Calculated properties

Crystal & System & Theory & Remark & Result \\
\hline
Sb adatom on free-standing graphene with a F-passivated six-atom pore (one ring missing), one F on each of the 6 rim atoms & at the transition state for passing through & r2SCAN+rVV10 & the highest hop lies on one face, not in the crossing & distance from the sheet's mid-plane 2.22 Å; Bader charge of Sb 0.75 e; Hirshfeld moment of Sb 0.36 μB; net spin moment 1 μB; shortest Sb-F distance 2.13 Å; shortest Sb-C distance 2.27 Å \\
single Nb atom on suspended h-BN monolayer with a tetravacancy centred on one N whose 6 edge atoms are substituted by O & where it lands & r2SCAN+rVV10 & this method missed its lab check & distance from the sheet's mid-plane 1.96 Å \\